Simulation summary

Within r2SCAN+rVV10, an antiparallel bilayer of GaSe-type AlS on HfS2 with its upper layer shifted 7/12 of the cell's long diagonal from AbC CbbC stacking (letters read from the bottom, capitals for anions, all layers strained to one lattice, AbC AccA stacking at 1/3) (remark: not checked against measurements) is found to have an energy relative to AbC AccA stacking of 14.90 meV per unit cell, a spacing of the atomic planes bounding the van der Waals gap of 3.234 Å and an electrostatic potential of the top vacuum region relative to the bottom one of 30.6 mV.
a bilayer of GaSe-type GaInS2 (S-Ga-In-S from the bottom) on SnSe2 in AbC CbbC stacking (stacking written from the bottom layer up, anion sites capitalized, lattice mismatch fully accommodated by strain) was studied in rev-vdW-DF2 (remark: not checked against measurements; sensitive to the choice of valence shells), where its energy relative to AbC AccA stacking equals 69.88 meV per unit cell and its spacing of the atomic planes bounding the van der Waals gap equals 3.729 Å.
a bilayer of GaSe-type GaInS2 (S-In-Ga-S from the bottom) on ZrS2 in AbC CbbC stacking (sites lettered from the bottom, anions in capitals, strained to a common lattice) was studied in rev-vdW-DF2 (remark: not checked against measurements), where its energy relative to AbC AccA stacking equals 69.49 meV per unit cell, its spacing of the atomic planes bounding the van der Waals gap equals 3.522 Å and its electrostatic potential of the top vacuum region relative to the bottom one equals 469.5 mV.
Within optB86b-vdW, a bilayer of GaSe-type GaInS2 (S-Ga-In-S from the bottom) on PtSe2 midway between AbC AccA and AbC BaaB stacking (stacking written from the bottom layer up, anion sites capitalized, lattice mismatch fully accommodated by strain) (remark: not checked against measurements; sensitive to the choice of valence shells) is found to have an energy relative to AbC AccA stacking of 18.63 meV per unit cell and a spacing of the atomic planes bounding the van der Waals gap of 3.142 Å.